{"formula": "Ti2CuAl3", "sg": "No. 166", "case": "biaxially strained by +2.25% in the (11-20) plane", "xc": "r²SCAN", "net magnetic moment [μB/atom]": 0.31}
{"formula": "ZrCo3Al2", "sg": "No. 123", "xc": "r²SCAN", "volume [Å³/atom]": 12.7}
{"formula": "MgCd3S2Te2", "sg": "Fmm2", "xc": "LDA+U", "volume [Å³/atom]": 27.9}
{"formula": "RhPtZnGa", "sg": "No. 47", "xc": "r²SCAN", "formation energy [eV/atom]": -0.65}
{"formula": "SrCa3O4", "sg": "No. 221", "xc": "r²SCAN", "volume [Å³/atom]": 14.7}
{"formula": "MgCd2Cl6", "sg": "No. 12", "xc": "HSE06+D3(BJ)", "mean electron effective mass [m_e]": 0.40}
{"formula": "Ti3V3C5N", "sg": "P4/mmm", "xc": "MACE-MPA-0 (machine-learned potential)", "lowest optical phonon at the zone centre (negative if imaginary) [cm⁻¹]": 124.7}
{"formula": "SrSnO3 (strontium stannate)", "sg": "No. 148", "xc": "HISS", "calculated band gap [eV]": 5.43, "observed": "SrSnO3 (orthorhombic perovskite, Pnma): band gap = 4.27 eV (indirect)"}
{"formula": "Cs2KCo3Se6", "sg": "No. 12", "case": "biaxially strained by -1.2% in the (100) plane", "xc": "MACE-MPA-0 (machine-learned potential)", "lowest optical phonon at the zone centre (negative if imaginary) [cm⁻¹]": 49.74}
{"formula": "ScGe2NbO8", "sg": "No. 119", "xc": "mBJ", "remark": "doubtful", "mean electron effective mass [m_e]": 3.21}
{"formula": "Ga2PAs", "sg": "No. 26", "xc": "GGA-PBEsol", "remark": "without LO-TO splitting", "highest zone-center phonon frequency [cm-1]": 362}
{"formula": "MgGePAs", "sg": "No. 24", "xc": "GGA-PBEsol", "remark": "without LO-TO splitting", "highest zone-center phonon frequency [cm-1]": 362}